At the r2SCAN meta-GGA level, the Zn2InSbO6(10-14) surface (R3, rhombohedral) (top layer a half layer of O, then O, O and 2 Zn and, on the other side, top layer a half layer of O, then O and 2 O) shows a mean surface energy γ of 1.37 J/m^2 and a mean direction-averaged surface stress (tensile positive) of 1.9 N/m.
At the r2SCAN meta-GGA level, the (10-11) surface of Mg2Ni3Ga (R-3m) (ending in Ni2Ga over Mg and, on the other side, ending in Mg over Ni) shows a mean surface energy γ of 1.70 J/m^2 and a mean direction-averaged surface stress (tensile positive) of 0.9 N/m.
According to r2SCAN meta-GGA, the CaYPd4In2(10-11) surface (P-6m2, hexagonal) (top layer a half layer of In, then Ca and, on the other side, top layer a half layer of In, then Y) has a mean surface energy γ of 1.20 J/m^2 and a mean direction-averaged surface stress (tensile positive) of 1.0 N/m.
According to r2SCAN+rVV10, the TeSe2(201) surface (C2, monoclinic) (top layer a half layer of Te, then Se) has a mean surface energy γ of 0.31 J/m^2 and a mean direction-averaged surface stress (tensile positive) of 0.1 N/m.
According to r2SCAN meta-GGA, the ZnGeAsP(011) surface (I2_12_12_1, orthorhombic) (top layer As, then Zn and, on the other side, top layer Zn, then P) has a mean surface energy γ of 1.00 J/m^2 and a mean direction-averaged surface stress (tensile positive) of 1.4 N/m.
According to r2SCAN meta-GGA, the Zr5Sn3Si(0001) surface (P6_3/mcm, hexagonal) (top layer Zr2Si, then Zr3Sn3 and, on the other side, top layer Zr3Sn3, then Zr2Si) has a mean surface energy γ of 1.73 J/m^2 and a mean direction-averaged surface stress (tensile positive) of 1.0 N/m.
At the r2SCAN meta-GGA level, the Ba4Ir3O10(021) surface (Cmce, orthorhombic) (top layer Ir, then BaO and, on the other side, top layer BaO, then Ba) shows a mean surface energy γ of 1.07 J/m^2 and a mean direction-averaged surface stress (tensile positive) of 1.0 N/m.
According to r2SCAN meta-GGA, the Sr5Cu2O8(100) surface (I4/mmm, tetragonal) (top layer Sr2O2, then Sr2O2 and, on the other side, top layer SrCu2O4, then Sr2O2) has a mean surface energy γ of 1.18 J/m^2, an offset of occupied surface levels above the VB edge of 0.42 eV, a bulk CBM minus lowest unoccupied surface-state energy of 0.27 eV and a mean direction-averaged surface stress (tensile positive) of 1.0 N/m.
According to r2SCAN meta-GGA, the LaZn2InAl(101) surface (I-4m2, tetragonal) (top layer a half layer of La, then In and, on the other side, top layer a half layer of La, then Al) has a mean surface energy γ of 1.26 J/m^2 and a mean direction-averaged surface stress (tensile positive) of 0.9 N/m.
At the r2SCAN meta-GGA level, the Zr3SnO8(112) surface (I-42m, tetragonal) (top layer 2 O, then O and, on the other side, top layer O, then O and 2 O) shows a mean surface energy γ of 1.30 J/m^2, an offset of occupied surface levels above the VB edge of 0.52 eV, a bulk CBM minus lowest unoccupied surface-state energy of 1.05 eV and a mean direction-averaged surface stress (tensile positive) of 5.3 N/m.
According to r2SCAN meta-GGA, the SrMg2MnN4(100) surface (Pmn2_1, orthorhombic) (top layer a half layer of N, then Mg and, on the other side, top layer a half layer of N, then SrMnN2) has a mean surface energy γ of 1.43 J/m^2 and a mean direction-averaged surface stress (tensile positive) of 0.8 N/m.
According to r2SCAN+rVV10, the ordered AlSb0.75As0.25(210) surface (P-43m, cubic) (top layer a half layer of Al, then 2 Sb and, on the other side, top layer a half layer of Al, then Al and SbAs) has a mean surface energy γ of 1.05 J/m^2 and a mean direction-averaged surface stress (tensile positive) of 1.6 N/m.